amorphous SiBCN with 8% H (modelled as Si28B24N54C8H10), one Xe atom, at one cell's bottleneck, in a ring of 4 Si, 4 B, 2 C and 6 N atoms, centred 1.2 Å from the nearest atom of the undisturbed glass, closest contact Xe to H 2.65 Å, at the transition state | r2SCAN+rVV10 (remark: the glass is a bond-switching model; bonds of the glass change) | Bader topological charge of Xe 0.06 e | max. glass-atom displacement 2.92 Å | energy cost of deforming the glass 2.17 eV | ΔE$_{strain}$ remaining in the host after gas removal 0.88 eV